## ordered CdS0.2Se0.8(100) surface (Immm), thickness t = 3.9 Å
PBEsol results
theoretical min. direct gap: 1.598 eV

## scandium sesquitelluride (Sc2Te3) (R-3)
r²SCAN results
theoretical min. direct gap: 0.680 eV